Simulation summary

* tetragonal SrTiO3, Sc on the Ti site next to Na on the Sr site (ScTi–NaSr), charge -1, spin 1/2, about C1 symmetry, nucleus: Sc with 6 O at 2.03 to 2.09 Å, part of the defect, 4.32 Å from the atom with the most spin: HSE06 (remark: not checked against measurements; this charge is never the stable one; some of the distortion may be the host's own) quadrupole coupling eQVzz/h of ⁴⁵Sc 5.50 MHz, field-gradient asymmetry η 0.88
* magnesium oxide (MgO), Ti on the Mg site next to Sc on the Mg site (TiMg–ScMg), charge 0, spin 3/2, about C2v symmetry, nucleus: Sc with 6 O at 2.12 to 2.22 Å, part of the defect, 2.71 Å from the atom with the most spin: DD-PBE0 on HSE06 geometries (remark: not checked against measurements) quadrupole coupling eQVzz/h of ⁴⁵Sc 3.25 MHz
* 4H-SiC (space group P63mc), B on Si's site next to Sc on Si's site, 4H polytype, charge -1, spin 1/2, on the hexagonal site of Si and the quasi-cubic site of Si, about Cs symmetry, nucleus: Sc with 5 C at 2.09 to 2.81 Å, part of the defect, 2.15 Å from the atom with the most spin: PBEsol on HSE06 geometries (remark: not checked against measurements) quadrupole coupling eQVzz/h of ⁴⁵Sc 13.9 MHz
* HfZrO4 (space group Pc), Sc on Hf's site next to Y on Zr's site, polar orthorhombic phase, Hf and Zr in alternate (001) planes, charge -1, spin 1/2, about C1 symmetry, nucleus: Sc with 7 O at 2.11 to 2.33 Å, part of the defect, 2.12 Å from the atom with the most spin: r2SCAN on HSE06 geometries (remark: not checked against measurements; this charge is never the stable one) quadrupole coupling eQVzz/h of ⁴⁵Sc -13.4 MHz
* monoclinic HfO2, Sc on the Hf site next to In on the Hf site (ScHf–InHf), charge -1, spin 1/2, about C1 symmetry, nucleus: Sc with 7 O at 2.09 to 2.26 Å, part of the defect, 2.1 Å from the atom with the most spin: HSE06 (remark: not checked against measurements; a lower, rearranged state exists) quadrupole coupling eQVzz/h of ⁴⁵Sc -14.1 MHz, field-gradient asymmetry η 0.75
* gallium nitride (GaN), Ga vacancy next to Sc on the Ga site (VGa–ScGa), charge -2, spin 1/2, about C1 symmetry, nucleus: Sc with 4 N at 1.94 to 2.17 Å, part of the defect, 4.59 Å from the atom with the most spin: DD-PBE0 on HSE06 geometries (remark: not checked against measurements; the sign means little, as η is near 1) quadrupole coupling eQVzz/h of ⁴⁵Sc 25.5 MHz